When *CHCHCCHCHC → *CCHCHCCHC + *H over Ru(10-11) is calculated with optB88-vdW//rev-vdW-DF2 (remark: not checked against measurements), the ΔE_r (each adsorbed species calculated separately) is -0.46 eV.

When interstitial H near the a-HfO2/a-InGa3Zn2O8 interface (site in a-InGa3Zn2O8 at 1.1 Å from interface no. 1, bound to 1 O in the +1 state and to 2 Zn in the -1 state) is calculated with HSE06 (remark: one site in one model; one charge is only metastable; this method missed its lab check; includes rebonding), the configuration-coordinate difference ΔQ between the +1 and -1 charge states is 19.4 amu^½ Å.

We ran r²SCAN ΔSCF on r²SCAN+rVV10 geometries on a surface N atom (bonded to 2 Si, and to C of the adsorbate; 0.2 Å below the adsorbate-free surface's top heavy atom) beside reacted acetic acid (split into C2H3O (on N and Si) and OH (on Si)) on bare (0001)-oriented β-Si3N4 surface (coverage = 0.67/nm2) (remark: its lab check passed, but had no case like this; the surface is metastable, as it has a lower form; other products may be lower) and found that its N 1s BE (vs. E_vac of the adsorbate-free surface, one-point calibration to experiment) is 404.81 eV, its N 1s CLS relative to the substrate component is 2.17 eV, its N 1s initial-state shift vs. the substrate line is 1.93 eV and its N 1s core-level shift from the substrate line (final-state part only) is 0.24 eV.

When the bimolecular oxidative-addition reaction between Ru(CO)4(g) and CH3OH(g) producing RuH(CH3O)(CO)4(g) is calculated with ωB97M-V//ωB97X-D3(BJ), the Eckart-barrier tunneling enhancement factor at the highest saddle point at 100 °C is 4.4, the Eckart-barrier tunneling enhancement factor at the highest saddle point at 200 °C is 2.3, the Eckart-barrier tunneling enhancement factor at the highest saddle point at 300 °C is 1.8 and the Eckart-barrier tunneling enhancement factor at the highest saddle point at 400 °C is 1.5.

We ran r²SCAN+rVV10 on the reaction Al-O + H2O → Al-OH + H-O of one molecule with one Al-O bond in amorphous Al2O3 (at one 1.95 Å bond picked as typical, with the attacked Al bonded to 5 O, and the leaving O to 3 Al at angles of 98° and 121° to the bond, at the transition state) (remark: a learned potential made the glass; other bonds change too) and found that its internuclear distance r between the attacked aluminum and the leaving oxygen is 3.04 Å, its distance from the molecule-derived O to the attacked Al site is 1.95 Å, its d(O_molecule–H_transferred) is 0.98 Å and its distance d(O–H) between the leaving and transferred atoms is 1.69 Å.

We ran HSE06 on r²SCAN geometries on an In atom (bonded to 5 O; 2.72 Å from the defect) at interstitial H (charge -1; as a hydroxyl; nearest metals In at 2.6 Å, Ga at 2.7 Å, In at 2.7 Å, In at 2.7 Å and In at 2.8 Å) in a-In–Ga–Zn–O with cation ratio In:Ga:Zn = 10:1:1 (remark: such values missed their lab check, which had only other elements; a learned potential made the glass; it may ionize in a larger cell; metals trap two of the electrons, and in HSE06 such forms are almost never as stable as charge +1) and found that its C_Q (e²qQ/h) of ¹¹⁵In is -234 MHz.

We ran ωB97X-D3(BJ) on the gas-phase reaction Si(CH3)3(N(CH3)2) + SiF(OH)(OSiH3)2 → Si(CH3)3(OSiF(OSiH3)2) + HN(CH3)2 (second reactant: a molecular model of a silanol beside a fluoride; surface modeled: silica) and found that its reaction entropy change ΔS at 298 K and a pressure of 1 bar is -27.9 J/(mol K) and its zero-point energy correction to the reaction enthalpy is 5.1 kJ mol⁻¹.

When the gas-phase dissociative ionization e⁻ + phenol → Ph⁺ + OH + 2 e⁻ is calculated with ωB97M-V//ωB97X-D3(BJ), the 0 K thermochemical threshold energy is 12.86 eV.